Computed values

- tantalum digermanide [P6$_2$22, #180]: PBEsol density of states within about 0.2 eV of the Fermi level 0.381 states/eV per atom
- ordered Cs$_2$Hg$_{0.5}$Cd$_{0.5}$Te [R$\bar{3}$m, #166]: HSE06@PBE calculated smallest direct gap 2.365 eV